Q: What does DFT-r2SCAN give for the boron–fluorine complex (B_{Ga}–F_{i}) in wurtzite GaN (space group P6_3mc) (charge 0, C1 but nearly Cs symmetry, local vibrational mode: the 4th highest of 7) (remark: may lie within the host's longitudinal optical band)?
A: The share of the mode's kinetic energy (on the defect's B) is 0.38, the share of the mode's kinetic energy (on an N 1.62 Å from the defect's B, the higher in share of 2 such) is 0.11, the share of the mode's kinetic energy (on an N 1.62 Å from the defect's B, the lower in share of 2 such) is 0.09, the share of the mode's kinetic energy (on an N 1.63 Å from the defect's B) is 0.03 and the angle of the motion from the c axis (for the defect's B) is 18 degrees.

Q: What does LAK with a full core hole on r2SCAN geometries give for an O atom (neighbours Ga at 1.87 Å (which has 4 O), Ga at 1.87 Å (4 O), Zn at 1.97 Å (4 O); 2.53 Å from the defect) at an O vacancy (charge 0; the missing O was bonded to 2 Ga and 1 Zn; nearest metals Ga at 1.4 Å, Ga at 1.6 Å, Zn at 2.3 Å, Ga at 2.8 Å and Ga at 3.2 Å) in amorphous Ga-Zn oxide (Ga:Zn = 5:1) (remark: such values missed their lab check; a learned potential made the glass)?
A: The shift of the onset of the O K-edge absorption (relative to the same atom without the defect) is 0.27 eV and the shift of the centroid of the O K-edge absorption (relative to the same atom without the defect) is -0.28 eV.

Q: What does DFT-r2SCAN give for an O atom (bonded to 2 In and 1 Ga; 2.81 Å from the defect) at interstitial H (charge -1; as a hydroxyl; nearest metals Ga at 2.4 Å, Ga at 2.5 Å, Ga at 2.6 Å, Ga at 2.6 Å and In at 2.8 Å) in indium gallium oxide (amorphous, 1 In per 2 Ga) (remark: such values missed their lab check; a learned potential made the glass; metals trap two of the electrons, and in HSE06 such forms are almost never as stable as charge +1; includes a lasting rearrangement of the glass)?
A: The quadrupole coupling C_Q of ¹⁷O is 5.54 MHz and the field-gradient asymmetry η is 0.42.

Q: What does r2SCAN on HSE06 geometries give for the germanium–magnesium complex (Ge_{Al}–Mg_{Al}) in alpha-Al2O3 (charge +1, spin 1/2, about C1 symmetry, nucleus: Al with 6 O at 1.83 to 2.01 Å, 1.85 Å from the atom with the most spin) (remark: HSE06, which gave the structure, may spread the hole too far; the isotropic part lacks core polarization)?
A: The isotropic ²⁷Al hyperfine coupling a is -18.9 MHz and the axial ²⁷Al hyperfine coupling b (A∥ = a + 2b) is 0.58 MHz.